Calculated properties

## Si$_{2}$GeC [#115]
DFT-PBEsol results
ρ$_{calc}$: 3.918 g/cm³
mean nearest-neighbour (NN) spacing: 2.062 Å
C–neighbour distance averaged over the 4 closest atoms: 1.979 Å
Ge–neighbour distance averaged over the 4 closest atoms: 2.311 Å

## Ba$_{3}$SiO$_{5}$ [#140], Sb replacing Si ($\mathrm{Sb_{Si}}$), substitution level 1/4
DFT (r2SCAN) results
net spin magnetic moment per cell: 1 μB
maximum site-projected spin moment: 0.237 μB

## L12 NbRu$_{3}$, neutral Ru-on-Nb antisite defect ($\mathrm{Ru_{Nb}}$), 32-atom host supercell, Nb-rich regime
MACE-MPA-0 (machine-learned potential) results
ΔE$_{f}$: 1.1 eV

## Ga$_{2}$S$_{2}$Te [#109], Zn replacing Ga ($\mathrm{Zn_{Ga}}$), substitution level 1/12
SevenNet-l3i5+D3(BJ) (machine-learned potential) results
substitution energy: 0.4 eV

## Al$_{2}$ScGaN$_{4}$ [#8]
DFT-PBEsol results
average electronic part of the relative permittivity: 7.196
isotropically averaged refractive index n(λ → ∞): 2.683

## GeSi$_{2}$N$_{4}$ [#9], neutral Si monovacancy ($\mathrm{V_{Si}}$) (site 1 of 2), 28-atom cell, chemical potentials of the pure elements
DFT-PBE results
ΔE$_{f}$: 9.7 eV

## ordered Ta$_{0.5}$Nb$_{0.5}$N [#8]
DFT-PBE results
a: 7.841 Å
b-axis length: 9.065 Å
c: 5.233 Å

## (110)-oriented zinc blende AlP surface, film thickness 7.7 Å
DFT (LDA) results
computed smallest direct gap: 1.731 eV
experiment: bulk AlP (cubic, F-43m): smallest direct gap = 3.6 eV (4.2 K, at Γ point)

## TlInS$_{2}$-II, neutral S monovacancy ($\mathrm{V_{S}}$), 28-atom cell, chemical potentials of the pure elements
revPBE results
remark: doubtful: it includes the strain energy of another functional's geometry
ΔE$_{f}$: 2.0 eV

## Ir$_{2}$PtCu$_{2}$Al$_{3}$ [#35], Mn replacing Pt ($\mathrm{Mn_{Pt}}$), substitution level 1/4
DFT (r2SCAN) results
DOS within ~0.4 eV of E$_{F}$: 0.364 states/eV per atom
near-E$_{F}$ spin polarization: -2.43 %
net spin magnetic moment per cell: 4.07 μB
maximum site-projected spin moment: 3.701 μB

## WCo$_{3}$ [#47]
DFT-PBEsol results
magnetic moment per atom: 0.5 Bohr magnetons per atom

## NbMoS$_{3}$Se, freestanding sheet
DFT-PBE results
a: 3.310 Å
b-axis length: 5.731 Å
distance between the outermost atomic planes: 3.268 Å

## (001)-oriented Li$_{2}$AgSn$_{2}$ surface [#141], film thickness 9.9 Å
PBE+D3(BJ) results
remark: doubtful: it includes the strain energy of another functional's geometry
surface energy: 1.3 J/m2

## (10$\bar{1}$0)-oriented CV$_{2}$ surface [#164], film thickness 5.0 Å
PET-OMat-S (machine-learned potential) results
surface energy: 3.1 J/m2

## CsFe2SiAs [I4mm], K substituting for Cs, 1 in 5
DFT-PBEsol results
a: 3.651 Å
c: 15.34 Å
⟨d$_{NN}$⟩ (dopant site, 12-fold coordination): 3.567 Å
change in average atomic volume: -1.520 %

## Al$_{4}$PAs$_{2}$Sb [#25]
PBEsol+D3(BJ) results
formation energy per atom: -0.3 eV atom⁻¹